## Y₂Ir₃PtGe₄ [P4̄m2, No. 115]
DFT-r2SCAN results
field gradient Vzz (Pt): 3.13 ×10²¹ V/m²
field gradient's asymmetry (Pt): 0.00

## Ni2RhPt [I4/mmm]
DFT-r2SCAN results
field gradient Vzz (Rh): 1.04 ×10²¹ V/m²
field gradient Vzz (Pt): 2.79 ×10²¹ V/m²
field gradient's asymmetry (Pt): 0.00

## C10H18AuClCuN4O4 [C2221]
r²SCAN+rVV10 results
field gradient Vzz (Au): -95.2 ×10²¹ V/m²
field gradient's asymmetry (Au): 0.03

## LaMg2PtGe [I4mm]
DFT-r2SCAN results
field gradient Vzz (Pt): -22.2 ×10²¹ V/m²
field gradient's asymmetry (Pt): 0.00